First-principles data

[B3LYP-D4/C-PCM] second transition state in the aqueous cleavage of the Si-Ge bond of Si(OH)-Ge at a corner of a ten-atom cage cut from silicon and capped with H, as on a (111) face, with Si elsewhere (a cluster model of SiGe) by OH⁻, 3 further explicit waters, etchant at 1 mol/L, direct path with no adduct; at this point: H transfer: Si-Ge distance (bond to the leaving group) = 4.143 Å, magnitude of the imaginary frequency = 1465 cm-1
[B3LYP-D4/C-PCM] the third transition state in the aqueous cleavage of the Si-Ge bond of Si(GeH3)(OH)2-GeH3 (a cluster model of SiGe) by F⁻, 1 further explicit water, etchant at 1 mol/L, associative path; at this point: H transfer: Si-Ge distance (bond to the leaving group) = 4.098 Å, magnitude of the imaginary frequency = 1400 cm-1
[B3LYP-D4/C-PCM] first TS on the Si–Ge cleavage pathway for F⁻ attack on the SiGe model cluster Si(GeH3)(SiH3)(OH)-GeH3 in aqueous solution, 3 further explicit waters, etchant at 1 mol/L, associative path; at this point: Si-F forms (remark: the vibrations don't confirm a saddle): Si-Ge distance (bond to the leaving group) = 2.404 Å, magnitude of the imaginary frequency = 18 cm-1, Si-F distance (forming bond) = 2.027 Å, angle between the forming bond and the bond to the leaving group = 84 degrees
[B3LYP-D4/C-PCM] the transition state in the aqueous cleavage of the Si-Ge bond of SiH2(GeH3)-GeH3 (a cluster model of SiGe) by HF, no further explicit waters, etchant at 1 mol/L, direct path with no adduct; at this point: Si-F forms, Si-Ge breaks and H transfer: Si-Ge distance (bond to the leaving group) = 2.709 Å, magnitude of the imaginary frequency = 849 cm-1, Si-F distance (forming bond) = 2.478 Å, angle between the forming bond and the bond to the leaving group = 75 degrees
[B3LYP-D4/C-PCM] the second intermediate in the aqueous cleavage of the Si-Ge bond of SiH2(OH)-GeH3 (a cluster model of SiGe) by OH⁻ with N(CH3)4⁺, 3 further explicit waters, etchant at 1 mol/L, its parts already together, associative path; at this point: with the bond broken and a new group on the center: Si-Ge distance (bond to the leaving group) = 4.297 Å
[B3LYP-D4/C-PCM] first transition structure for solution-phase (water) oxidation of the Si–Ge linkage of Si(OH)2F–GeH3, a cluster model of SiGe, by HO2⁻, 3 further explicit waters, etchant at 1 mol/L, multistep oxidation; at this point: Si-O forms (remark: the vibrations don't confirm a saddle): Si-Ge distance (bond to the leaving group) = 2.379 Å, Si-O distance (forming bond) = 3.115 Å, angle between the forming bond and the bond to the leaving group = 72 degrees